According to DFT-PBEsol, Sc3CoN (Pm-3m) has a DOS within ~0.2 eV of EF of 1.301 states/eV per atom, an electron spin polarization in an energy window around EF of -0.51 %, a Hill shear modulus of 42.92 GPa, an E_VRH of 114.6 GPa, an elastic stiffness c11 of 151.2 GPa and an elastic stiffness c12 of 98.36 GPa.
According to DFT-PBEsol, Pt4Ta (I4/m) has a DOS within ~0.2 eV of EF of 1.025 states/eV per atom, a Hill shear modulus of 106.1 GPa, an E_VRH of 283.4 GPa, an elastic stiffness c11 of 410.8 GPa, an elastic stiffness c12 of 210.6 GPa and an elastic stiffness c13 of 237.4 GPa.